Calculated properties

r²SCAN+rVV10 gives the (10-10) face of manganese monogermanide (MnGe) (P6/mmm, No. 191) (15.9-Å-thick slab) (remark: doubtful: it includes the strain energy of another functional's geometry) a surface energy per unit area of 1.55 J m-2.
r²SCAN predicts that a neutral zirconium-on-platinum antisite (ZrPt) in CoPt2Zr (I4/mmm, No. 139) (simulation box of 36 atoms) has a mean radial shift ⟨Δr⟩ of the defect's first neighbours (negative if inward) of 0.031 Å and a maximum host-atom displacement Δr_max of 0.137 Å.